DFT (r2SCAN) predicts that cleavage along the (111) plane of cubic Al2MgO4 (space group Fd-3m, cubic) (spinel structure) (remark: this method missed its lab check; may depend on the slab's thickness; leaves out plastic flow and lattice trapping) has an ideally brittle (Griffith) mode I toughness, minimised over crack front orientation of 1.31 MPa m^0.5 and a maximum Griffith mode-I fracture toughness over crack-front directions of 1.33 MPa m^0.5.

r²SCAN+rVV10 gives cleavage on the (10-10) plane of HfSe2 (space group P-3m1) (1T polytype) (remark: this method missed its lab check; leaves out plastic flow and lattice trapping) an ideally brittle (Griffith) mode I toughness, minimised over crack front orientation of 0.313 MPa m^0.5 and a maximum Griffith mode-I fracture toughness over crack-front directions of 0.427 MPa m^0.5.

DFT (r2SCAN) predicts that cleavage along the (110) plane of cubic V (space group Im-3m, cubic) (remark: this method missed its lab check; r2SCAN probably overstates the clean faces' magnetism; leaves out plastic flow and lattice trapping) has an ideally brittle (Griffith) mode I toughness, minimised over crack front orientation of 0.65 MPa m^0.5 and a maximum Griffith mode-I fracture toughness over crack-front directions of 0.72 MPa m^0.5.

DFT (r2SCAN) gives cleavage on the (10-10) plane of Os (space group P63/mmc) (remark: this method missed its lab check; r2SCAN probably overstates the clean faces' magnetism; leaves out plastic flow and lattice trapping) an ideally brittle (Griffith) mode I toughness, minimised over crack front orientation of 2.30 MPa m^0.5 and a maximum Griffith mode-I fracture toughness over crack-front directions of 2.31 MPa m^0.5.